{"formula": "gaseous ZrH4", "case": "name: zirconium tetrahydride", "xc": "binary-encounter-Bethe (BEB) theory on G0W0 levels//ωB97X-D3(BJ)", "remark": "not checked against measurements", "total cross section for ionization by electron impact at 100 eV [Å²]": 6.66, "total cross section for ionization by electron impact at 200 eV [Å²]": 5.02, "total cross section for ionization by electron impact at 500 eV [Å²]": 2.85, "total cross section for ionization by electron impact at 1000 eV [Å²]": 1.70}
{"formula": "amorphous TiSi2O6", "case": "one CO2 molecule", "xc": "r2SCAN on r2SCAN+rVV10 geometries", "remark": "not checked against measurements; a learned potential made the glass; for the intact gas, which may also react with the glass; in some cells counted from a lower form of the glass", "solution energy at the most stable site (relative to the free gas, negative if bound, median of 5 cells) [eV]": -0.20}
{"formula": "HF2⁻-mediated cleavage of the Si–N bond in the Si-rich SiN_x cluster Si(SiH3)2(NH2)–NHSiH3 in aqueous solution", "case": "with 3 extra explicit water molecules and 1 M etchant, via an associative route", "xc": "ωB97M-V/C-PCM//B3LYP-D4", "remark": "this method missed its lab check; the change with temperature is unreliable; probably overstates the barrier, as another protonated group would leave first; ωB97M-V's Si-N barriers are far below those from measured etch rates", "lg(k/s⁻¹) per bond from Eyring theory at 80 °C and c(etchant) = 1 mol/L": 4.7}
{"formula": "ZnEt2 adsorbed on hydroxylated MgO(111), with 13.1 bridging OH per nm²", "case": "molecular adsorption, coverage 1.09 nm⁻²", "xc": "r2SCAN+rVV10", "adsorbate charge state from Bader charge analysis (net charge, electron gain negative) [e]": -0.06, "vacuum-level change caused by the adsorbate [eV]": 1.53}